Computed values

crystal  symmetry  case  functional  remark  result
θ-Al2O3  C2/m  interstitial Mn, in the lowest form on its migration path  r²SCAN  not checked against measurements  relaxation volume for q = +2, E_F at the VBM 16.5 Å³; ΔV_rel (q = +2, E_F = E_C) 30.9 Å³
aminated monoclinic HfO2(001), with 3.8 bridging NH2 and 3.8 bridging OH per nm², then modified (added HCl: 0.9 per nm²)  -  recoil ejection of Cl from the surface, primary knock-on atom Cl, 0.25 Å deeper than the outermost atom, 1 Cl–Hf bond to the slab, directed along the normal toward vacuum, 1.06 nm² cell, 0 K  HSE06 on r2SCAN geometries  not checked against measurements  energy to remove a neutral Cl atom to infinity without relaxation 5.47 eV
hydroxylated rutile SnO2(110), with 4.7 terminal OH and 4.7 bridging OH per nm²  -  C atom (in C2H8NOSn; bonded to 3 H and N; one of 2 alike) of the adsorbed product of the step (O)2Sn(NMe2)2* + H2O → (O)2Sn(NMe2)(OH)* + HNMe2 (earlier: Sn(NMe2)4 binds at O-H and loses NMe2 as HNMe2, then the grafted group loses NMe2 as HNMe2 to another O-H), coverage 0.78 per nm²  r2SCAN ΔSCF on r2SCAN+rVV10 geometries  not checked against measurements; one NMe2 had taken a further hydrogen beforehand, which the equation doesn't show; the product may have lower forms  carbon 1s binding energy minus that of carbon bonded to 3 hydrogen atoms and one nitrogen atom in gaseous Sn(NMe2)4 0.33 eV; C 1s core-level shift in the initial-state approximation, referenced to C bonded to 3 H and N in gaseous tetrakis(dimethylamino)tin 1.09 eV; core-hole screening contribution to the carbon 1s shift relative to C bonded to 3 H and N in gaseous Sn(NMe2)4 -0.76 eV
ordered Hf0.5Zr0.5O2  Pc  pair made of an oxygen vacancy defect and substitutional scandium on the hafnium site, -1 charge state, polar o-phase, Hf and Zr ordered on alternate (001) planes, O site with O–Hf = 2.13–2.25 Å (×2) and O–Zr = 2.13–2.26 Å (×2)  r²SCAN  such values missed their lab check  initial-state chemical shift of the oxygen 1s binding energy for one atom 2.0 Å from the centre of the defect, referenced to the perfect lattice -0.27 eV; initial-state chemical shift of the O 1s binding energy with respect to the defect-free host, averaged over 2 atoms located 2.1 Å from the center of the defect -0.30 eV; initial-state O 1s ΔBE referenced to the defect-free host (1 atom, distance to defect center 2.9 Å, algebraic minimum over 2 nonequivalent sites at that distance) -0.27 eV; initial-state ΔE_B(O 1s) w.r.t. perfect crystal (one atom at r = 2.9 Å from defect center, higher-valued of 2 site types at this r) -0.03 eV; initial-state chemical shift of the oxygen 1s binding energy for one atom 3.0 Å from the centre of the defect, referenced to the perfect lattice -0.32 eV; initial-state chemical shift of the oxygen 1s binding energy for one atom 3.1 Å from the centre of the defect, referenced to the perfect lattice -0.12 eV
isolated Ti adatom at the A-type step (square microfacet) of Zr(0001)  -  -  GGA-PBEsol  the same calculation in r2SCAN+rVV10 missed its lab check on barriers; functionals disagree on its spin  diffusion barrier for hopping along the lower step edge 0.401 eV; E_a for step descent by hopping (initial state at the upper step edge) 0.351 eV; step-down diffusion barrier via atomic exchange, relative to the upper-edge site 0.318 eV
h-boron nitride  P6_3/mmc  pair made of a boron-on-nitrogen antisite and a boron-on-nitrogen antisite, at the measured lattice, charge -1, spin 1/2, about Cs symmetry, nucleus: B with 4 B at 1.56 to 1.82 Å, part of the defect and with the most spin, mean of 2 alike  HSE  in a test radical the isotropic part was over 25% off the all-electron value  boron-11 hyperfine tensor eigenvalue closest to zero -17.6 MHz; middle ¹¹B hyperfine tensor eigenvalue (ordered by magnitude) -19.1 MHz; largest-magnitude principal value of A(¹¹B) 20.2 MHz; core-polarization correction to the ¹¹B Fermi-contact hyperfine coupling -16.7 MHz
amorphous In-Zn oxide (In:Zn = 5:1)  -  O atom (bonded to 3 In; 2.65 Å from the defect) at an O vacancy holding one H (charge +1; as H on metal; the missing O was bonded to 3 In; nearest metals In at 1.9 Å, In at 2.0 Å, In at 2.1 Å, Zn at 3.5 Å and In at 3.5 Å)  HSE06 on r2SCAN geometries  such values missed their lab check; a learned potential made the glass  nuclear quadrupole coupling constant C_Q of ¹⁷O 6.44 MHz
gas-phase reaction Sn(CH3)3F + HF → Sn(CH3)2F2 + CH4  -  -  transition-state theory with Eckart tunneling on r2SCAN-D4//ωB97X-D3(BJ)  the same calculation in ωB97M-V missed its lab check on rates  log10 of the high-pressure-limit rate constant (cm³ molecule⁻¹ s⁻¹) at 100 °C -20.0; log10 of the high-pressure-limit rate constant (cm³ molecule⁻¹ s⁻¹) at 200 °C -18.6; log10 of the high-pressure-limit rate constant (cm³ molecule⁻¹ s⁻¹) at 300 °C -17.6; log10 of the high-pressure-limit rate constant (cm³ molecule⁻¹ s⁻¹) at 400 °C -16.9
silanol-terminated SiO2 (α-cristobalite, (101) face) with 4.9 single ≡Si–OH sites per nm²  -  O atom (in H5O3Si2; bonded to H and O; accepting an H bond from O, donating an H bond to O) of the adsorbed product of the step O-SiH2(SiH3)* + O3 → O-SiH(SiH3)(OOOH)* (earlier: Si3H8 binds at O-H and loses SiH3 as SiH4), coverage 0.61 × 10¹⁴ cm⁻²  r2SCAN on r2SCAN+rVV10 geometries  the product may have lower forms; less sure, as electrons probably drifted into a level that the hole pulls down  O Bader charge (core-hole state, incl. hole charge) -0.39 e; Bader electrons gained by the adsorbate upon core-hole creation (overestimates the charge transfer) 0.12
cubic lanthanum oxide  Ia-3  substitutional tungsten on the lanthanum site, Wyckoff 24d, CN = 6 (O), d_avg = 2.45 Å, optimal growth conditions for incorporation, μ_W = μ_W(element) + (0 eV), μ_La = μ_La(element) + (-3.49 eV)  r2SCAN with HSE06 band edges  not checked against measurements  E_f(q = +3, E_F = E_VBM) -7.62 eV; E_f(q = +2, E_F = E_VBM) -4.42 eV; E_f(q = +1, E_F = E_VBM) -0.90 eV; E_f(q = 0, E_F = E_VBM) 2.95 eV; E_f(q = -1, E_F = E_VBM) 7.25 eV; E_f(q = -2, E_F = E_VBM) 11.90 eV
aluminum nitride  -  native nitrogen interstitial, charge -1, Cs symmetry, local vibrational mode: the only one, an asymmetric N-N-Al stretch  r²SCAN  -  Δω_harm (¹⁴N → ¹⁵N at the defect N) -20.1 1/cm; harmonic isotopic shift on substituting ¹⁵N for ¹⁴N at a site 1.51 Å from the defect's N -13.2 1/cm
bixbyite In2O3  Ia-3  C on O's site next to interstitial H, net spin 1 μB at charge 0 and 0 μB at charge -1  HISS  one charge is never the lowest (negative U); the host also self-traps holes; such values missed their lab check  vertical luminescence energy for valence-band hole capture, initial defect charge -1 1.82 eV
reaction H2* + Cl* → HCl* + H* on Si-terminated Mo3Si(110) precovered with 8.9 Cl per nm²  -  simulation cell of 1.35 nm² in the surface plane  RPBE//rev-vdW-DF2  the layer rearranges into a higher form than its reference, and a lower one may exist; the barrier may be too low, as DFT didn't follow the whole path; it binds differently on the clean surface  ΔE_TS relative to the clean surface (gas-phase reference for both) 2.00 eV
amorphous As2Se3  -  one NH3 molecule, at one cell's bottleneck, centred 2.09 Å from the nearest atom of the undisturbed glass, closest contact N to As 2.48 Å  r2SCAN+rVV10  a learned potential made the glass; a lower path may be missing  diffusion jump length λ 2.5 Å; maximum host-atom displacement between the endpoints of the migration step 2.2 Å; single-hop migration barrier from the shallower site (coarser settings) 0.16 eV; E_m of that single hop from its lower-energy site (coarser settings) 0.29 eV
H2O2* → OOH* + H* on Cp-precovered Ir(111) (1.9 Cp/nm²)  -  simulation cell of 1.61 nm² in the surface plane  rev-vdW-DF2  this method missed its lab check on clean surfaces' barriers; the layer has a lower arrangement that the search missed  activation energy (E_a) relative to the adsorbed reactant state 0.39 eV
amorphous oxide with a metal composition of In:Ga:Zn = 2:3:1  -  Ga atom (with a share of the trapped electrons; neighbours O at 1.83, 1.90 and 1.90 Å; nearest metal In at 2.59 Å; 2.18 Å from the defect) at an O vacancy (charge 0; the missing O was bonded to 2 In, 1 Ga and 1 Zn; nearest metals In at 1.9 Å, Ga at 2.2 Å, Zn at 2.4 Å, In at 2.8 Å and Ga at 3.5 Å)  LAK on r2SCAN geometries  such values missed their lab check; a learned potential made the glass  gallium-71 quadrupolar coupling C_Q -16.5 MHz; η_Q 0.42
clean GaAs(111)B-2×2  -  reaction CBr4(g) → CBr3* + Br* (dissociative adsorption) at two atoms of one trimer (bare As and bare As), 1.66 nm² cell  r2SCAN+rVV10  not checked against measurements  binding energy before reaction (negative if bound) -0.55 eV; E(product) − E(separated reactants) -0.92 eV
gaseous Sn(OH)(iPr-amd)  -  name: (N,N'-diisopropylacetamidinato)(hydroxo)tin  PBE0-D3(BJ)//ωB97X-D3(BJ)  not checked against measurements  vertical ionization potential 7.55 eV; adiabatic ionization energy 7.11 eV
amorphous In-Ga oxide (In:Ga = 1:2)  -  O atom (bonded to 3 In; 3.11 Å from the defect) at an O vacancy (charge 0; the missing O was bonded to 1 In and 2 Ga; nearest metals Ga at 1.5 Å, In at 1.9 Å, Ga at 2.4 Å, In at 3.2 Å and Ga at 3.6 Å)  r²SCAN  not checked against measurements; a learned potential made the glass; with the core hole its sign may differ  initial-state chemical shift of the O 1s binding energy from its mean in the defect-free film -0.61 eV; initial-state ΔBE(O 1s) vs. the same atom without the defect -0.09 eV
C2H6* dissociation to C2H5* + H* over Si-terminated HfSi(210) (lattice constants b < c < a)  -  -  RPBE//rev-vdW-DF2  -  activation energy (E_a) relative to the adsorbed reactant state 1.30 eV; transition-state energy relative to the gas-phase reactant 1.37 eV
an α-In2Se3-type monolayer of Al2Te3  -  in a form that is polar, but stacked as AbBaC, on the polar form's lattice  GGA-PBEsol  not checked against measurements; the gap closes away from the polar form, so it's sensitive to the k-mesh  ΔE relative to the polar phase 6.95 meV per 5-atom cell
gallium phosphide  -  substitutional potassium on the gallium site  r²SCAN  -  net atomic charge of K from Bader analysis, defect charge state 0 0.72 e; net atomic charge of K from Bader analysis, defect charge state -1 0.70 e; net atomic charge of K from Bader analysis, defect charge state -2 0.70 e
amorphous oxide with a metal composition of In:Ga:Zn = 1:3:2  -  Ga atom (bonded to 4 O at 1.83 to 1.88 Å), defect-free, melt-quenched sample 6  r²SCAN  such values missed their lab check; a learned potential made the glass  gallium-71 quadrupolar coupling C_Q -17.6 MHz; η_Q 0.34
the reaction Ni(CH2CHCH2)(Cp)* → Ni(Cp)* + CH2CHCH2* on Ni/Si-terminated NiSi(111) precovered with 4.3 I per nm²  -  1.16 nm² cell  r2SCAN+rVV10//rev-vdW-DF2  the same calculation in rev-vdW-DF2 missed its lab check on clean surfaces' barriers; the layer rearranges into a higher form than its reference, and a lower one may exist  activation energy (E_a) relative to the adsorbed reactant state 1.04 eV